DFT results

Crystal & Space group & Theory & Elastic constant (C11) [GPa] & Elastic constant (C12) [GPa] & Elastic constant (C13) [GPa] & Elastic constant (C22) [GPa] & Elastic constant (C23) [GPa] & Elastic constant (C33) [GPa] \\
\hline
intermetallic Sc6Rh5Au & Cmmm & DFT (r2SCAN) & 205 & 95.9 & 126 & 208 & 123 & 188 \\